Computed values

Pt(111), with a quarter layer of O in fcc hollows (2×2), Si atom (in C3H9Si; bonded to 3 C, and to O of the surface) of reacted SiMe3Cl (split into C3H9Si (on O) and Cl (on Pt)), coverage 0.94 per nm² / RPBE ΔSCF on r²SCAN+rVV10 geometries (remark: not checked against measurements; other products may be lower) / work-function-corrected Si 2p3/2 BE shift (adsorbate-free surface Φ added) relative to Si bonded to 3 C and Cl in gas-phase TMSCl: -1.19 eV
OH-terminated α-cristobalite SiO2(101) with 4.9 single Si-OH groups per nm², band of the O-H stretch of OH bonded to Hf and Si (one mode per cell) at the reacting site after the step O-H* + Hf(NEt2)4 → O-Hf(NEt2)3* + HNEt2, 1.6 nm² per periodic cell / GGA-PBEsol (remark: not checked against measurements; the product may have lower forms; rough, from few k-points) / infrared intensity per cell, sum of the two in-plane polarizations: 130 km/mol
amorphous In-Ga-Zn oxide (In:Ga:Zn = 3:2:1), O atom (bonded to 3 In and 1 Zn at 1.92 to 2.44 Å), defect-free, quenched sample 4 / HSE06 on r²SCAN geometries (remark: such values missed their lab check; a learned potential made the glass) / ¹⁷O NMR quadrupolar coupling parameter C_Q: -2.67 MHz
a-HfSiO4, reaction Si-O + CH3OH → Si-OCH3 + H-O of one molecule with one Si-O bond, one typical bond, r = 1.62 Å, θ(Si–O–Si) = 133°, nearest neighbors of attacked Si: 4 O, of leaving O: 2 Si / r²SCAN on r²SCAN+rVV10 geometries (remark: not checked against measurements; a learned potential made the glass; the search is unsure in glasses with a metal) / energy of the unreacted molecule adjacent to the bond vs. the isolated molecule and guest-free glass: 1.40 eV
Cl at an interstitial site in a-InGaZnO4, at a site where it rests at charge -1 as a chloride ion, with Cl bonded to Zn at 2.39 Å, Ga at 2.57 Å, In at 2.57 Å, Fermi level at the conduction band minimum, against ½Cl2 / HSE (remark: a learned potential made the glass; not checked against measurements; one site in one model) / E^f (q = -1): 0.24 eV
AlNi (space group Pm-3m), iodine trapped by the aluminum vacancy, I adjacent to 8 Ni and 6 Al, including the cost of creating the vacancy, HI as I source with H2 as by-product, elemental reservoir for the removed Al / r²SCAN (remark: not checked against measurements) / E_sol (no ZPE): 5.37 eV / E_sol (with ZPE): 5.39 eV
substitutional yttrium at the Hf site in the 180° polarization domain wall lying on (010) in Pca2_1 HfO2, with the tetragonal pattern reversed and the polar layers in register, which is locally Pbca, at -2% biaxial strain across the polar axis, charge -1, defect at (0, 0, 0) of the non-polar parent's cell, one defect per 52 Å² of wall, wall moving with oxygen crossing the cation plane / HSE06 on r²SCAN+rVV10 geometries (remark: not checked against measurements; uncorrected for its images' field, which can attract the wall) / domain-wall step barrier through the defect, easier direction: 0.945 eV / energy barrier for the DW to step through the point defect, hard direction of motion: 0.997 eV / overall DW propagation barrier across the defect site (easier direction): 0.960 eV / overall energy barrier for the domain wall to pass the defect, harder direction: 0.997 eV
dissociation of adsorbed SiI3OH into adsorbed SiI3 and OH on the Si-terminated Mo5Si3(110) surface / rev-vdW-DF2 (remark: this method missed its lab check; an adsorbed state has a lower form, perhaps behind a barrier; the path may rise further; only an estimate, as no saddle converged) / reaction barrier measured from the adsorbed reactant: 0.19 eV
the reaction Co(tmeda)Cl2* → CoCl2* + tmeda* on Si-terminated CoSi2(111) precovered with 2.7 N(CH3)2 per nm², 1.49 nm² cell, tmeda: tetramethylethylenediamine / harmonic transition-state theory on r²SCAN+rVV10//rev-vdW-DF2 (remark: the same calculation in rev-vdW-DF2 missed its lab check on clean surfaces' barriers; DFT didn't follow the whole path; may be too fast, as any rise to the separated fragments isn't counted; further bonds break past the saddle) / log₁₀ of the reaction probability per gas-surface collision at 300 °C, without blocking by the layer: -2.8
4H-SiC (space group P63mc), Be on Si's site next to Ti on Si's site, on the hexagonal site of Si and the quasi-cubic site of Si, net spin 1 μB at charge -1 and 0 μB at charge -2 / DD-r²SCAN / (-2/-1) defect level above the top of the valence band: 1.23 eV / (-2/-1) defect level below the bottom of the conduction band: 2.27 eV
Ni(cyclo[CCHCHCHCH])(CH2CHCH2) adsorbed on Ni/Si-terminated NiSi(010) (axes b < a < c) / optB88-vdW//rev-vdW-DF2 (remark: the same calculation in rev-vdW-DF2 missed its lab check; an adsorbate's ring lies on the surface, and has nearly left its metal) / ΔEf (vs. Ni(s), CH4(g), H2(g)): 6.98 eV
fluorinated (-111) surface of monoclinic HfO2 with 18.3 fluorine atoms per square nanometer, one impact of a neutral 25 eV Kr atom, normal incidence at 0 K, aimed 0.1 Å off the highest Hf, the path missing an F 1.8 Å above the top by 0.54 Å and a top-level Hf by 0.10 Å / RPBE on r²SCAN geometries (remark: not checked against measurements; one trajectory, not a mean) / energy of the relaxed post-impact slab and all outgoing species at rest, relative to the initial slab plus the isolated projectile: 1.26 eV